Formula; Space group; Theory; Result
tetragonal BaS5Y2Zn; I4/mcm; r²SCAN; "Ba 5p electron count per atom (filled states) 6.0; occupied Ba 5p band center relative to the valence band maximum -12.49 eV; Y 4d electron count per atom (filled states) 1.8; Zn 3d electron count per atom (filled states) 10; occupied Zn 3d band center relative to the valence band maximum -6.87 eV; S 3p electron count per atom (filled states) 5.0"
cubic LaMgYZn; F-43m; r²SCAN; "Zn 3d electron count per atom (filled states) 10; occupied Zn 3d band center relative to the Fermi level -6.93 eV"
monoclinic CuF8Sb2; C2/m; r2SCAN+U+rVV10; "F 2p electron count per atom (filled states) 5.6; occupied F 2p band center relative to the valence band maximum -3.68 eV"
rhombohedral CPtTi2; R-3m; r²SCAN; "Ti 3d electron count per atom (filled states) 2.8; occupied Ti 3d band center relative to the Fermi level -2.68 eV; Pt 5d electron count per atom (filled states) 9.0; occupied Pt 5d band center relative to the Fermi level -3.72 eV; C 2p electron count per atom (filled states) 3.4; occupied C 2p band center relative to the Fermi level -3.57 eV"
hexagonal GaNiU; P-62m; r²SCAN; "U 6d electron count per atom (filled states) 2.9; occupied U 6d band center relative to the Fermi level -2.90 eV; U 5f electron count per atom (filled states) 2.9; occupied U 5f band center relative to the Fermi level -0.92 eV; Ni 3d electron count per atom (filled states) 8.7; occupied Ni 3d band center relative to the Fermi level -2.56 eV"
orthorhombic CaGa5Ni2; Immm; r²SCAN; "Ni 3d electron count per atom (filled states) 8.9; occupied Ni 3d band center relative to the Fermi level -2.19 eV; Ga 4s electron count per atom (filled states) 1.1; occupied Ga 4s band center relative to the Fermi level -6.53 eV; Ga 4p electron count per atom (filled states) 2.3; occupied Ga 4p band center relative to the Fermi level -3.68 eV"
orthorhombic Mo2Si3Ti3; Amm2; r²SCAN; "Ti 3d electron count per atom (filled states) 3.0; occupied Ti 3d band center relative to the Fermi level -1.85 eV; Mo 4d electron count per atom (filled states) 5.4; occupied Mo 4d band center relative to the Fermi level -2.25 eV; Si 3p electron count per atom (filled states) 3.0; occupied Si 3p band center relative to the Fermi level -3.43 eV"
monoclinic C19H16BrNO; P2_1; r2SCAN+rVV10; "N 2p electron count per atom (filled states) 3.5; occupied N 2p band center relative to the valence band maximum -6.02 eV; Br 4p electron count per atom (filled states) 5.0; occupied Br 4p band center relative to the valence band maximum -3.10 eV"
orthorhombic InRu6V5; Immm; r²SCAN; "V 3d electron count per atom (filled states) 3.7; occupied V 3d band center relative to the Fermi level -2.71 eV; Ru 4d electron count per atom (filled states) 7.3; occupied Ru 4d band center relative to the Fermi level -3.31 eV; In 5s electron count per atom (filled states) 1.1; occupied In 5s band center relative to the Fermi level -7.28 eV"
cubic ClO18Ru6Sr4; I23; r²SCAN; "Ru 4d electron count per atom (filled states) 5.6; occupied Ru 4d band center relative to the Fermi level -4.92 eV; Cl 3p electron count per atom (filled states) 5.7; occupied Cl 3p band center relative to the Fermi level -3.38 eV; O 2p electron count per atom (filled states) 4.9; occupied O 2p band center relative to the Fermi level -4.26 eV"
Hg4NiF10; C2/m; r2SCAN+U; "Hg 5d electron count per atom (filled states) 9.9; occupied Hg 5d band center relative to the valence band maximum -3.85 eV; Ni 3d electron count per atom (filled states) 8.1; occupied Ni 3d band center relative to the valence band maximum -1.95 eV; F 2p electron count per atom (filled states) 5.7; occupied F 2p band center relative to the valence band maximum -2.69 eV"
Rh4SnSb; Cmcm; r²SCAN; "Rh 4d electron count per atom (filled states) 8.4; occupied Rh 4d band center relative to the Fermi level -2.54 eV; Sn 5s electron count per atom (filled states) 1.3; occupied Sn 5s band center relative to the Fermi level -8.58 eV; Sn 5p electron count per atom (filled states) 2.5; occupied Sn 5p band center relative to the Fermi level -4.35 eV"
trigonal Cs2GdLaS4; P-3m1; r2SCAN+rVV10; "Gd 4f electron count per atom (filled states) 7.1; occupied Gd 4f band center relative to the valence band maximum -3.79 eV; S 3p electron count per atom (filled states) 4.9; occupied S 3p band center relative to the valence band maximum -1.09 eV"
Mg2Cu2AgZn5; P4/mbm; r²SCAN; "Cu 3d electron count per atom (filled states) 9.8; occupied Cu 3d band center relative to the Fermi level -3.67 eV; Ag 4d electron count per atom (filled states) 9.9; occupied Ag 4d band center relative to the Fermi level -5.34 eV; Zn 3d electron count per atom (filled states) 10; occupied Zn 3d band center relative to the Fermi level -7.75 eV"
orthorhombic Ga2NiTb; Cmcm; r²SCAN; "Ga 4p electron count per atom (filled states) 2.3; occupied Ga 4p band center relative to the Fermi level -2.91 eV"
B2 MgRh; -; r²SCAN; "Rh 4d electron count per atom (filled states) 8.9; occupied Rh 4d band center relative to the Fermi level -1.72 eV"
monoclinic K3Pu2S6Y; C2/m; r2SCAN+rVV10; "K 3p electron count per atom (filled states) 6.0; occupied K 3p band center relative to the valence band maximum -14.07 eV; Y 4d electron count per atom (filled states) 1.7; Pu 6d electron count per atom (filled states) 2.0; Pu 5f electron count per atom (filled states) 5.3; occupied Pu 5f band center relative to the valence band maximum -0.60 eV"
orthorhombic Al3IrY4; Pmm2; r²SCAN; "Y 4d electron count per atom (filled states) 2.0; occupied Y 4d band center relative to the Fermi level -1.75 eV; Ir 5d electron count per atom (filled states) 8.1; occupied Ir 5d band center relative to the Fermi level -2.58 eV; Al 3p electron count per atom (filled states) 2.3; occupied Al 3p band center relative to the Fermi level -2.08 eV"
orthorhombic La12Pd5Sn; Immm; r²SCAN; "La 5d electron count per atom (filled states) 2.1; occupied La 5d band center relative to the Fermi level -1.52 eV; La 4f electron count per atom (filled states) 0.1; occupied La 4f band center relative to the Fermi level -1.69 eV; Pd 4d electron count per atom (filled states) 9.1; occupied Pd 4d band center relative to the Fermi level -3.64 eV"
Ba2Cu2In; C2/c; r²SCAN; "Ba 5p electron count per atom (filled states) 6.0; occupied Ba 5p band center relative to the Fermi level -13.99 eV; Cu 3d electron count per atom (filled states) 9.8; occupied Cu 3d band center relative to the Fermi level -2.77 eV; In 5s electron count per atom (filled states) 1.6; occupied In 5s band center relative to the Fermi level -5.21 eV"
hexagonal LaRu; P6_3/mmc; r²SCAN; "La 5d electron count per atom (filled states) 2.1; occupied La 5d band center relative to the Fermi level -1.84 eV; La 4f electron count per atom (filled states) 0.2; occupied La 4f band center relative to the Fermi level -1.45 eV; Ru 4d electron count per atom (filled states) 7.3; occupied Ru 4d band center relative to the Fermi level -2.10 eV"
monoclinic Rh3Te2; P2_1/m; r²SCAN; "Rh 4d electron count per atom (filled states) 8.4; occupied Rh 4d band center relative to the Fermi level -2.71 eV; Te 5s electron count per atom (filled states) 1.7; occupied Te 5s band center relative to the Fermi level -12.76 eV; Te 5p electron count per atom (filled states) 3.9; occupied Te 5p band center relative to the Fermi level -4.93 eV"
Sr6CuAu; P-31c; r²SCAN; "Cu 3d electron count per atom (filled states) 9.9; occupied Cu 3d band center relative to the Fermi level -3.07 eV; Au 5d electron count per atom (filled states) 9.9; occupied Au 5d band center relative to the Fermi level -5.00 eV"
tetragonal AsPt8; I4/mmm; r²SCAN; "Pt 5d electron count per atom (filled states) 8.9; occupied Pt 5d band center relative to the Fermi level -3.34 eV; As 4s electron count per atom (filled states) 1.8; occupied As 4s band center relative to the Fermi level -11.12 eV; As 4p electron count per atom (filled states) 3.1; occupied As 4p band center relative to the Fermi level -5.68 eV"
hexagonal AlAuCuZr; P6_3mc; r²SCAN; "Zr 4d electron count per atom (filled states) 3.2; occupied Zr 4d band center relative to the Fermi level -2.51 eV; Cu 3d electron count per atom (filled states) 9.7; occupied Cu 3d band center relative to the Fermi level -3.50 eV; Au 5d electron count per atom (filled states) 9.5; occupied Au 5d band center relative to the Fermi level -5.87 eV"
La3HfBi5; P63/mcm; r2SCAN+rVV10; "La 5d electron count per atom (filled states) 2.1; La 4f electron count per atom (filled states) 0.2; occupied La 4f band center relative to the Fermi level -1.38 eV; Hf 5d electron count per atom (filled states) 3.0; occupied Hf 5d band center relative to the Fermi level -2.23 eV; Bi 6s electron count per atom (filled states) 1.6"
orthorhombic OSi10Sr10; Immm; r²SCAN; "Si 3p electron count per atom (filled states) 3.6; occupied Si 3p band center relative to the Fermi level -2.61 eV; O 2p electron count per atom (filled states) 5.4; occupied O 2p band center relative to the Fermi level -4.08 eV"
tetragonal Al7Ge4La2Ni; P-42_1m; r²SCAN; "Al 3p electron count per atom (filled states) 2.0; occupied Al 3p band center relative to the Fermi level -3.99 eV; Ge 4s electron count per atom (filled states) 1.3; occupied Ge 4s band center relative to the Fermi level -8.75 eV; Ge 4p electron count per atom (filled states) 3.0; occupied Ge 4p band center relative to the Fermi level -3.00 eV"
Y2IrPdSi4; Amm2; r²SCAN; "Y 4d electron count per atom (filled states) 2.1; occupied Y 4d band center relative to the Fermi level -2.66 eV; Ir 5d electron count per atom (filled states) 8.1; occupied Ir 5d band center relative to the Fermi level -3.68 eV; Pd 4d electron count per atom (filled states) 9.2; occupied Pd 4d band center relative to the Fermi level -4.59 eV"
EuC10; Im-3; r²SCAN; "Eu 5d electron count per atom (filled states) 1.1; occupied Eu 5d band center relative to the Fermi level -3.79 eV; Eu 4f electron count per atom (filled states) 6.9; occupied Eu 4f band center relative to the Fermi level -0.93 eV; C 2p electron count per atom (filled states) 2.9; occupied C 2p band center relative to the Fermi level -7.52 eV"
monoclinic CuScSnTe3; P2_1/m; r2SCAN+rVV10; "Sn 5p electron count per atom (filled states) 1.8; Te 5s electron count per atom (filled states) 1.8; occupied Te 5s band center relative to the valence band maximum -11.40 eV; Te 5p electron count per atom (filled states) 4.6; occupied Te 5p band center relative to the valence band maximum -2.86 eV"
tetragonal Ir2SrTa2; I4/mmm; r²SCAN; "Ta 5d electron count per atom (filled states) 4.0; occupied Ta 5d band center relative to the Fermi level -2.94 eV; Ir 5d electron count per atom (filled states) 7.9; occupied Ir 5d band center relative to the Fermi level -3.73 eV"